Simulation summary

Task: estimate the HSE06 hybrid DFT result for Cs3 P1 S3 [No. 160].
Answer: lattice constant a 11.15 Å and unit-cell parameter c 6.928 Å